Simulation summary

Compound  Symmetry  Case  Method  Result
MnHf3N3  P4/nmm, #129  -  DFT (r2SCAN)  net magnetic moment μ 0.00 μB/atom
Ag2TiWO6  Imma, #74  spin-paired calculation  DFT (r2SCAN)  mass density 6.81 g/cm3; E_coh 5.44 eV/atom